Simulation summary

## rhombohedral LaNiRhZn (R3m)
r2SCAN results
mean Bader charge (La): 1.45 e
mean Bader charge (Ni): -0.45 e
mean Bader charge (Rh): -1.00 e
mean Bader charge (Zn): 0.01 e

## orthorhombic Au2Mg3Y (Pmc2_1)
r2SCAN results
states at the Fermi level per eV per atom of its element (Y 4d): 1.01
states at the Fermi level per eV per atom of its element (Au 5d): 0.052

## orthorhombic As2Rh5Sr (Immm)
r2SCAN results
absorption of a small sphere in water (400 to 700 nm): 17 μm²/μm³
absorption of a small sphere in water (700 to 1350 nm): 4.6 μm²/μm³

## monoclinic Ba3Na2PaS6 (C2/m)
r2SCAN+rVV10 results
electron mass (at 4° from a): 0.58 m_e
electron mass (along b): 0.85 m_e
electron mass (at 4° from the normal to the ab plane): 0.89 m_e

## monoclinic Cu3Se4 (C2/m)
r2SCAN results
unscreened plasma energy of free electrons: 3.90 eV
least unscreened plasma energy over polarisations: 2.53 eV
lowest plasmon: 19.05 eV
plasmonic quality −ε1/ε2 at 633 nm: 0.43
sunlight absorbed by an opaque piece: 42 %
daylight through a 10 nm film: 51 %

## tetragonal As2Fe4Zr (P4_2/mnm)
r2SCAN results
resistivity times mean free path along worst axis: 22.8 ×10⁻¹⁶ Ω m²
spin polarisation of current: 11 %

## Na9GdSi4S12 (C2)
r2SCAN shifted to the HSE06 gap results
refractive index at 589 nm (perpendicular to the bc plane): 2.02
refractive index at 589 nm (along c): 2.11
refractive index at 589 nm (along b): 2.11

## Y2RuO6 (P21/c)
r2SCAN shifted to the HSE06 gap results
refractive index at 589 nm (at 20° from a): 2.74
refractive index at 589 nm (along b): 3.07
refractive index at 589 nm (at 52° from c): 3.08

## HfZr3Fe4 (P4/mmm)
r2SCAN results
largest spin moment within a sphere: 1.41 μB

## monoclinic CrIrO4 (P2/c)
r2SCAN+U results
magnetisation: 0.20 T
spin polarisation at Fermi level: 84 %

## monoclinic H7RhSr2 (C2/c)
r2SCAN results
calculated band gap: 3.0 eV

## triclinic GaO11V3Zn2 (P-1)
r2SCAN results
hydrostatic bulk modulus: 137 GPa

## orthorhombic Pd2Pt5Ti (Pbam)
r2SCAN results
formation energy: -0.5 eV/atom

## CoMn2Ti2S8 (C2/m)
r2SCAN results
mean Bader charge (Co): 0.77 e
mean Bader charge (Mn): 1.33 e
mean Bader charge (Ti): 1.83 e
mean Bader charge (S): -0.89 e

## Ti6MoPd (I4/mmm)
r2SCAN results
mean Bader charge (Ti): 0.53 e
mean Bader charge (Mo): -1.34 e
mean Bader charge (Pd): -1.81 e

## Ba6RhAs2Cl3 (C2/m)
r2SCAN+rVV10 results
formation energy: -1.8 eV/atom

## orthorhombic Cu2F8NaSn (Cmmm), Sn-119 Mossbauer data
r2SCAN results
isomer shift against CaSnO3 or SnO2 (Sn): -0.13 mm/s
quadrupole splitting (Sn): -0.80 mm/s
field gradient Vzz (Sn): 9.60 ×10²¹ V/m²
field gradient's asymmetry (Sn): 0.23

## rhombohedral CeK3La3S8 (R-3m)
HSE06 results
calculated band gap: 2.7 eV

## hexagonal BeCrEr3S7 (P6_3)
r2SCAN results
formation energy: -1.9 eV/atom

## trigonal ordered Ba0.5Sr0.5Ga2O4 (P-31m)
r2SCAN results
electrons per atom (filled shells, O 2p): 5.1
band centre from the valence band top (filled shells, O 2p): -1.82 eV

## monoclinic CrI5Rb2 (Cm)
r2SCAN+U+rVV10 results
magnetic moment: 0.0 μB/atom

## Ba2NF (R3m)
r2SCAN shifted to the HSE06 gap results
calculated onset above band gap: 0.10 eV
onset of direct absorption at 10 per μm: 3.01 eV
direct absorption at 589 nm: 0.00 per μm
efficiency of an ideal solar cell 0.5 μm thick by direct absorption: 11.5 %

## tetragonal Cu2RhZn5 (I4/mmm)
r2SCAN results
states at the Fermi level: 0.26 per eV per atom

## cubic GaIr2Mn (Fm-3m)
r2SCAN results
remark: metallic, and in good metals electrons carry most of the heat
electronic thermal conductivity by Wiedemann Franz at 300 K (PBEsol): 25 W/(m K)
bulk over shear modulus: 2.56
longitudinal sound speed: 4.87 km/s
transverse sound speed: 2.47 km/s
mean sound speed: 2.77 km/s
Debye temperature: 343 K
minimum lattice thermal conductivity: 0.95 W/(m K)

## hexagonal Cu6TaZr2 (P6/mmm)
r2SCAN results
nearest neighbours (Cu–Cu): 2.45 Å
nearest neighbours (Ta–Ta): 2.71 Å
nearest neighbours (Zr–Zr): 2.71 Å

## orthorhombic B4Mn5Zr2 (Fmmm)
r2SCAN results
plasma frequency: 2.39 eV
rms Fermi velocity: 2.32 ×10⁵ m/s
resistivity times mean free path: 22.7 ×10⁻¹⁶ Ω m²
lowest plasma frequency: 1.72 eV
highest plasma frequency: 3.15 eV
resistivity times mean free path along best axis: 14.9 ×10⁻¹⁶ Ω m²

## Pb2VO(AsO4)2 (P21/c)
r2SCAN+U results
electrons per atom (filled shells, Pb 6s): 1.9
band centre from the valence band top (filled shells, Pb 6s): -5.85 eV
electrons per atom (filled shells, Pb 6p): 0.8
band centre from the valence band top (filled shells, Pb 6p): -4.16 eV
electrons per atom (filled shells, V 3d): 2.9
band centre from the valence band top (filled shells, V 3d): -3.48 eV

## cubic FeRhRuTi (F-43m)
r2SCAN results
mean Bader basin volume (Ti): 8.9 Å³
mean Bader basin volume (Fe): 10.9 Å³
mean Bader basin volume (Ru): 17.9 Å³
mean Bader basin volume (Rh): 17.9 Å³

## Fe3TiSb2(PO4)6 (P1)
HSE06 results
calculated least direct gap: 1.02 eV
calculated band gap with spin-orbit coupling: 1.01 eV

## hexagonal AgGaZr (P-62m)
r2SCAN results
mean Bader charge (Zr): 1.49 e
mean Bader charge (Ag): -0.73 e
mean Bader charge (Ga): -0.76 e

## Ti3Ni4Zn (R-3m)
r2SCAN results
absorption of a small sphere in water (400 to 700 nm): 10 μm²/μm³
absorption of a small sphere in water (700 to 1350 nm): 7.7 μm²/μm³

## KPH2Cl8 (P-1)
r2SCAN+rVV10 results
formation energy: -1.0 eV/atom